First-principles data

Calculations on Ca2Cu4AlSi3 in P-4m2 with DFT (r2SCAN) yield an incompressibility of 97 GPa.
With DFT (r2SCAN), we obtain for rhombohedral thallium indium sulfide TlInS$_{2}$ in R-3m, #166 an incompressibility of 54 GPa.
Calculations on ErCo3Si2 in Imma with DFT (r2SCAN) yield an incompressibility of 188 GPa.
With DFT (r2SCAN), we obtain for cubic intermetallic ScMgIr$_{2}$ in Fm-3m, #225 an incompressibility of 169 GPa.
Calculations on orthorhombic strontium copper rhodium oxide Sr$_{2}$CuRhO$_{5}$ in Cmc2$_{1}$, #36 with DFT (r2SCAN) yield an incompressibility of 100 GPa.
With r²SCAN+U, we obtain for triclinic lanthanum iron tin oxide LaFe$_{2}$SnO$_{6}$ in P1, #1 an incompressibility of 145 GPa.
Calculations on Sm2OS2 in P21/c with DFT (r2SCAN) yield an incompressibility of 93 GPa.
Calculations on orthorhombic intermetallic CaLaMg$_{10}$ in Pmmm, #47 with DFT (r2SCAN) yield an incompressibility of 36 GPa.
Calculations on rhombohedral intermetallic SrMgPdGa in R3m, #160 with DFT (r2SCAN) yield an incompressibility of 46 GPa.
With r²SCAN+rVV10, we obtain for LuHCl in R-3m an incompressibility of 40 GPa.
With DFT (r2SCAN), we obtain for SrGa2Ge2O8 in P21/c an incompressibility of 70 GPa.
Calculations on monoclinic lanthanum yttrium tungsten carbide LaYW$_{2}$C$_{3}$ in Cm, #8 with DFT (r2SCAN) yield an incompressibility of 159 GPa.
With r²SCAN+rVV10, we obtain for hexagonal terbium antimonide Tb$_{5}$Sb$_{3}$ in P6$_{3}$/mcm, #193 an incompressibility of 74 GPa.
Calculations on orthorhombic yttrium copper silicide Y$_{3}$Cu$_{4}$Si$_{4}$ in Immm, #71 with DFT (r2SCAN) yield an incompressibility of 114 GPa.
With r²SCAN+rVV10, we obtain for rhombohedral intermetallic BaSrRhGa in R3m, #160 an incompressibility of 25 GPa.
Calculations on tetragonal tantalum iron phosphide Ta$_{4}$FeP in P4/mcc, #124 with DFT (r2SCAN) yield an incompressibility of 229 GPa.
Calculations on hexagonal strontium calcium nickel germanide SrCaNi$_{4}$Ge$_{2}$ in P-6m2, #187 with DFT (r2SCAN) yield an incompressibility of 82 GPa.
Calculations on monoclinic lithium chromium chloride Li$_{2}$CrCl$_{4}$ in C2/m, #12 with r²SCAN+U yield an incompressibility of 24 GPa.
With DFT (r2SCAN), we obtain for hexagonal palladium platinum germanide PdPtGe in P6$_{3}$mc, #186 an incompressibility of 166 GPa.
With DFT (r2SCAN), we obtain for ScHfZrAl in Pmmm an incompressibility of 92 GPa.
Calculations on tetragonal Ca$_{2}$GeSiN$_{4}$ in I-4, #82 with DFT (r2SCAN) yield an incompressibility of 138 GPa.
With DFT (r2SCAN), we obtain for LaMnAlGe2 in I-4m2 an incompressibility of 78 GPa.
With DFT (r2SCAN), we obtain for tetragonal strontium manganese ruthenium germanide SrMnRuGe$_{2}$ in I-4m2, #119 an incompressibility of 77 GPa.
With DFT (r2SCAN), we obtain for tetragonal intermetallic LaNi$_{4}$Sn$_{2}$ in I4/mcm, #140 an incompressibility of 127 GPa.
With DFT (r2SCAN), we obtain for tetragonal intermetallic V$_{5}$Pd$_{4}$Pt in P4/mmm, #123 an incompressibility of 171 GPa.
Calculations on tetragonal intermetallic GaAl$_{8}$ in I4/mmm, #139 with DFT (r2SCAN) yield an incompressibility of 89 GPa.
Calculations on rhombohedral intermetallic La$_{4}$Ag$_{2}$InAl in R-3m, #166 with DFT (r2SCAN) yield an incompressibility of 50 GPa.
Calculations on tetragonal intermetallic Ca$_{2}$YIn in P4mm, #99 with DFT (r2SCAN) yield an incompressibility of 29 GPa.
With DFT (r2SCAN), we obtain for cubic magnesium cobalt ruthenium silicide MgCoRuSi in F-43m, #216 an incompressibility of 171 GPa.
With DFT (r2SCAN), we obtain for orthorhombic lanthanum nickel germanide LaNi$_{4}$Ge in Cmmm, #65 an incompressibility of 143 GPa.
With DFT (r2SCAN), we obtain for orthorhombic yttrium iridium boride Y$_{2}$Ir$_{5}$B$_{4}$ in Fmmm, #69 an incompressibility of 232 GPa.
Calculations on rhombohedral Y$_{8}$AsP$_{3}$Se$_{4}$ in R-3m, #166 with DFT (r2SCAN) yield an incompressibility of 84 GPa.